{"compound": "ReZrS3Te", "space_group": "P3m1", "system": "+2.4% (0001) biaxial strain", "method": "DFT (LDA)", "D(E) averaged from about 0.2 eV below to about 0.2 eV above E_F [states/eV per atom]": 0.736}
{"compound": "MoZrTi2C4", "space_group": "C2/m", "system": "-0.5% (001) biaxial strain", "method": "DFT-PBEsol", "D(E) averaged from about 0.2 eV below to about 0.2 eV above E_F [states/eV per atom]": 0.344}